formula	space group	method	cell volume per atom [Å³ per atom]
TlLuW₂O₈	P-3m1	r2SCAN+rVV10	18.6